According to r2SCAN+rVV10, BaAg$_{4}$S$_{3}$ in R$\bar{3}$m has a total magnetic moment per atom of 0.00 Bohr magnetons per atom.